DFT results

With HSE06-D3//r2SCAN+rVV10, we obtain for ZnEt2 adsorbed on bare hexagonal La2O3(0001) (coverage 0.83 per nm², intact) (remark: not checked against measurements) a binding energy to the surface (negative if bound) of -1.35 eV.
With rev-vdW-DF2, we obtain for adsorbed Al(acac)(CH3)2 on rhodium (211) (acac: acetylacetonate) (remark: this method missed its lab check; some starts fell apart, so it may be short-lived) a ΔE_ads (negative for stable adsorption) of -2.24 eV and a formation energy referenced to solid Al and gas-phase CH4, H2O and H2 of 2.43 eV.
Calculations on imidazole adsorbed on 4H-SiC(0001), with one OH on each top Si atom (molecular adsorbate, areal density 1.02 nm⁻²) with rev-vdW-DF2//r2SCAN+rVV10 (remark: not checked against measurements; an idealized termination) yield a binding energy to the surface (negative if bound) of -0.46 eV.
With rev-vdW-DF2//r2SCAN+rVV10, we obtain for iPrOH adsorbed on amorphous SiO2 with 2.1 OSiMe3 and 2.1 OH per nm² (molecular adsorbate, areal density 0.69 nm⁻²) (remark: not checked against measurements; distant slab atoms move, so it may depend on the cell's size; one small patch, and a learned potential made the glass; the surface is metastable, as it has a lower form) a binding energy to the surface (negative if bound) of -0.76 eV.
Calculations on Hacac adsorbed on Sc/Si-terminated ScSi(010) (axes c < a < b) (Hacac: acetylacetone (enol)) with rev-vdW-DF2 (remark: this method missed its lab check; the program warned about an electronic state) yield a ΔE_ads (negative for stable adsorption) of -2.75 eV and a formation energy w.r.t. CH4(g) + H2O(g) + H2(g) of 2.54 eV.
Calculations on ClF3 adsorbed on AlN(0001), with NH2 on three in four of the top Al atoms and NH3 on the rest (coverage 1.00 per nm², intact) with HSE06-D3//r2SCAN+rVV10 (remark: not checked against measurements; the slab has an unscreened polarization field; at best metastable, as a reacted form is lower in r2SCAN+rVV10) yield a binding energy to the surface (negative if bound) of -0.64 eV.
With r2SCAN+rVV10, we obtain for W(CO)6 on clean RuAl(110) (molecular adsorbate, areal density 1.00 nm⁻²) (remark: this method missed its lab check; at best metastable, as a reacted form is lower in r2SCAN+rVV10) a binding energy to the surface (negative if bound) of -3.75 eV.
With HSE06-D3//r2SCAN+rVV10, we obtain for adsorption system of H2O2 on hydroxylated Y2O3(111) (bixbyite), 3.1 bridging OH nm^-2 (molecular adsorbate, areal density 0.52 nm⁻²) (remark: not checked against measurements; at best metastable, as a reacted form is lower in r2SCAN+rVV10; a bond of the surface opens) a binding energy to the surface (negative if bound) of -1.48 eV.
Calculations on hexafluorobutadiene adsorbed on hydroxylated monoclinic HfO2(-111), with 2.3 terminal OH, 2.3 bridging OH and 2.3 H2O per nm² (coverage 0.76 per nm², intact) with r2SCAN+rVV10 (remark: not checked against measurements; at best metastable, as a reacted form is lower in r2SCAN+rVV10) yield a binding energy to the surface (negative if bound) of -0.76 eV.
With r2SCAN+rVV10//rev-vdW-DF2, we obtain for CH3CCH on Ru(0001) (remark: the same calculation in rev-vdW-DF2 missed its lab check) a ΔE_ads (negative for stable adsorption) of -3.38 eV and an E_form using CH4 gas and H2 gas as references of 1.93 eV.
With RPBE//rev-vdW-DF2, we obtain for W(C6H6)2 on W(110) (remark: the same calculation in rev-vdW-DF2 missed its lab check) a ΔE_ads (negative for stable adsorption) of -0.06 eV and a formation energy w.r.t. W(s) + CH4(g) + H2(g) of 16.84 eV.
Calculations on HNEtMe adsorbed on fluorinated α-Al2O3(0001), with 15.3 bridging F per nm² (molecular adsorbate, areal density 0.73 nm⁻²) with rev-vdW-DF2//r2SCAN+rVV10 (remark: not checked against measurements) yield a binding energy to the surface (negative if bound) of -0.33 eV.
Calculations on Al(iPr2AMD)(C2H5)2 adsorbed on CoAl(110) with mixed Al–Co termination (iPr-amd: N,N'-diisopropylacetamidinate) with RPBE//rev-vdW-DF2 (remark: the same calculation in rev-vdW-DF2 missed its lab check; some starts fell apart, so it may be short-lived) yield a ΔE_ads (negative for stable adsorption) of 1.35 eV and a formation energy referenced to solid Al and gas-phase CH4, NH3 and H2 of 11.92 eV.
Calculations on HfCl4 adsorbed on Cl-terminated Si(100)-(2×1) with one Cl per dimer atom (molecular adsorbate, areal density 0.85 nm⁻²) with RPBE-D3//r2SCAN+rVV10 (remark: not checked against measurements) yield a binding energy to the surface (negative if bound) of -0.29 eV.
With rev-vdW-DF2//r2SCAN+rVV10, we obtain for atomic F adsorbed on bare rutile TiO2(110) (coverage 0.87 per nm²) (remark: not checked against measurements; a self-trapped state could be lower; the gap nearly closes, so it's sensitive to the cell and method; depends on the slab's thickness) a binding energy to the surface (negative if bound) of -2.90 eV and an E(adsorbate/surface) − E(surface) − ½E(F2) of -1.72 eV.
With r2SCAN+rVV10, we obtain for H2S/Ag(111), clean surface (molecular adsorbate, areal density 0.87 nm⁻²) (remark: this method missed its lab check) a binding energy to the surface (negative if bound) of -0.42 eV.